Simulation summary

According to PBEsol+DMFT, corundum-type Cr2O3 (remark: not the ground state) has a highest long-lived on-site d-electron moment in the paramagnetic (PM) phase of 2.907 μB and a max. instantaneous d moment of 3.053 μB.

According to r2SCAN+rVV10, In2AlP3 (space group P-3m1) (-1% biaxial strain in the (0001) plane) has a cell volume per atom of 18.8 A^3/atom.

At the N12 level, Na6OTe2 (space group Fm-3m) (remark: without LO-TO splitting) shows an ω_max(Γ) of 416 cm⁻¹.

At the HSE06 level, BaIn2AgZn (space group I4mm) (on the lattice of BaMg2AgZn) shows a lowest zone-center optical phonon frequency (negative if imaginary) of 72.11 cm⁻¹.